Computed values

HISS gives a Si dangling bond back-bonded to three N atoms near the Si3N4/GaN(1-100) interface (5.0 Å into the amorphous Si3N4 from interface 2, total charge 0, reaction: Si• + H2 → Si-H + H) (remark: one path at one site in one model; the bonds that change differ from those named; an end point may not be fully relaxed; not checked against measurements) a reaction energy from isolated reactants to isolated products of 0.65 eV.
HISS gives a Si dangling bond back-bonded to three Si atoms near the HfO2/Si(001) interface (0.6 Å into the Si from interface 1, the upper (001) face of Si against HfO2, total charge 0, reaction: Si• + HF → Si-F + H) (remark: one path at one site in one model; an end point may not be fully relaxed; not checked against measurements) a reaction energy from isolated reactants to isolated products of 0.51 eV.